Computed values

| formula | space group | system | method | remark | result |
|---|---|---|---|---|---|
| InGaZnO4 in a low-density amorphous state at 5.53 g/cm³ | - | In atom (bonded to 4 O; to 5 O without the defect; 2.30 Å from the defect) at an O vacancy holding one H (charge +1; as H on metal; the missing O was bonded to 1 In, 1 Ga and 1 Zn; nearest metals Ga at 1.7 Å, Zn at 2.0 Å, In at 2.3 Å, Ga at 2.8 Å and Ga at 3.3 Å) | DFT (r2SCAN) | such values missed their lab check, which had only other elements; a learned potential made the glass; includes a lasting rearrangement of the glass | C_Q (e²qQ/h) of ¹¹⁵In 296 MHz; η_Q 0.15 |
| CH4 adsorbed on amorphous SiO2 with 4.1 F per nm² | - | coverage 0.69 per nm², intact | HSE06-D3//r2SCAN+rVV10 | not checked against measurements; one small patch, and a learned potential made the glass; the surface is metastable, as it has a lower form | adsorption energy, negative when adsorption is favourable -0.24 eV |
| pristine ruthenium (0001) substrate | - | surface Ru atom (bonded to 9 Ru, and to 2 C of the adsorbate; 0.2 Å above the adsorbate-free surface's top heavy atom) beside intact adsorbed 1,3-dimethylimidazol-2-ylidene, adsorbed at an areal density of 0.99/nm² | r2SCAN+rVV10 | - | minimum Ru–Ru bond length 2.71 Å; largest bond length d(Ru–Ru) 2.80 Å; Ru–C(ads) bond length 2.21 Å |
| diamond cubic Si | Fd-3m, no. 227 | interstitial Ti, spin-polarized, total moment 2 μB at charge state +2 and 3 μB at charge state +1 | DD-r2SCAN + one-dimensional multiphonon theory with HSE06 coupling | this level is far from its measurements; from an extrapolated curve; depends on where the coupling is taken; such values missed their lab check badly, and real capture can be far faster | hole capture cross-section σ_p at 300 K via direct multiphonon emission, defect charge q = +1 before capture 6.9e-18 cm² |
| bond scission of adsorbed CH3CH(CH3)OH that gives CH3CH(CH2)OH* and H* on tungsten (110) | - | - | RPBE//rev-vdW-DF2 | not checked against measurements | ΔE_rxn (species adsorbed separately) -0.25 eV |
| pristine molybdenum (110) substrate | - | C atom (bonded to 3 H and N; one of 9 alike) of intact adsorbed Ta(NMe2)5, adsorbed at an areal density of 0.89/nm² | RPBE ΔSCF on r2SCAN+rVV10 geometries | its lab check passed, but had no case like this; partly dissociated, with a bond stretched by over 18%; at best metastable, as a reacted form is lower | C 1s binding energy (referenced to the Fermi level, calibrated to one measured line) 285.43 eV |
| substrate-free ZrO2 film 6 cation layers thick, cut parallel to the (110) plane of the tetragonal P42/nmc crystal | - | orientation given for a 3.6 × 3.6 × 5.2 Å bulk cell, each surface carrying 2 adsorbed NH3 per 26 Å² | HSE06 on r2SCAN+rVV10 geometries | not checked against measurements; it may have no barrier to the lower form; sensitive to the arrangement of H; only metastable; the k-mesh can miss a band edge | depth of the bulk conduction band minimum below the mean vacuum level of the two faces 0.46 eV |
| a free-standing (001) film of 4 cation layers cut from polar orthorhombic (Pca21) HfO2 | - | polar axis c, with 1 × (F⁻ added on the positive face and O replaced by F on the negative face) per 26 Å² cell | r2SCAN+rVV10 | not checked against measurements; the k-mesh can miss a band edge | electron affinity of the P+ face measured from the bulk E_C 1.92 eV; electron affinity from the bulk CBM at the negative polar surface 3.01 eV |